We ran rev-vdW-DF2 on AlH3(N(CH3)3) on the Mo(110) surface at an I precoverage of 5.3 per nm² (cell cross-section 1.12 nm^2) (remark: this method missed its lab check on clean surfaces; it may split as it lands; an adsorbed state may be short-lived) and found that its change in adsorption energy from the clean surface (positive if weaker) is 1.10 eV.

We ran r²SCAN+rVV10//rev-vdW-DF2 on CH3OH on Rh(111) + 2.5 Me-amd/nm² precoverage (1.57 nm² cell, Me-amd: N,N'-dimethylacetamidinate) (remark: the same calculation in rev-vdW-DF2 missed its lab check on clean surfaces; the slab's lower magnetic state isn't used; the clean surface's cell may differ in width; it binds differently on the clean surface) and found that its change in adsorption energy from the clean surface (positive if weaker) is 0.01 eV.

When CH3O adsorbed on Ru(10-15) precovered with 2,3-dimethylbutadiene at 1.2 molecules per nm² (1.69 nm² cell, dmbd: 2,3-dimethylbutadiene) is calculated with r²SCAN+rVV10//rev-vdW-DF2 (remark: the same calculation in rev-vdW-DF2 missed its lab check on clean surfaces; the clean surface's cell may differ in width), the change in adsorption energy from the clean surface (positive if weaker) is -0.03 eV.